We ran r2SCAN on Mn2P (space group P4/nmm) and found that its absorption of a small sphere in water (400 to 700 nm) is 14 μm²/μm³ and its absorption of a small sphere in water (700 to 1350 nm) is 3.9 μm²/μm³.

We ran r2SCAN shifted to the HSE06 gap on F8GeHg2 (space group C2/m) and found that its refractive index at 589 nm (along b) is 1.60, its refractive index at 589 nm (nearly perpendicular to the bc plane) is 1.67 and its refractive index at 589 nm (at 6° from c) is 1.68.

We ran r2SCAN on AsBCa2Pd6 (space group Pmmn) and found that its interband ε2 (3 eV) is 8.8 and its interband ε2 (5 eV) is 5.1.

When Al3Ir2Sr (space group Cmcm) is calculated with r2SCAN, the absorption of a small sphere in water (400 to 700 nm) is 25 μm²/μm³ and the absorption of a small sphere in water (700 to 1350 nm) is 6.6 μm²/μm³.